the study of doping limits (r²SCAN+rVV10, against HSE06's band edges) run on tetragonal BaZnAsF (P4/nmm) finished: n-type Fermi-level limit below EC = -0.30 eV
the study of doping limits (r²SCAN+rVV10, against HSE06's band edges) run on orthorhombic SrNb₂Se₄ (Cmm2) finished: n-type Fermi-level limit below EC = 1.12 eV, EF − EV at the p-type doping limit = -1.31 eV
the study of doping limits (r²SCAN, against HSE06's band edges) run on SrC2O2N2 (R3c) finished: n-type Fermi-level limit below EC = 1.39 eV
the study of doping limits (r²SCAN, against HSE06's band edges) run on orthorhombic In₄Ga₂O₉ (Cmcm) finished: n-type Fermi-level limit below EC = -1.85 eV
the study of doping limits (r²SCAN, against HSE06's band edges) run on hexagonal KCdP (P6₃/mmc) finished: n-type Fermi-level limit below EC = -0.70 eV
the study of doping limits (r²SCAN, against HSE06's band edges) run on rhombohedral YBiW₂N₆ (R3) finished: n-type Fermi-level limit below EC = 0.65 eV
the study of doping limits (r²SCAN+rVV10, against HSE06's band edges) run on monoclinic W₃Te₂S₄ (C2/c) finished: n-type Fermi-level limit below EC = -0.93 eV
the study of doping limits (r²SCAN, against HSE06's band edges) run on monoclinic KTlGa₂S₄ (C2/c) finished: n-type Fermi-level limit below EC = 1.00 eV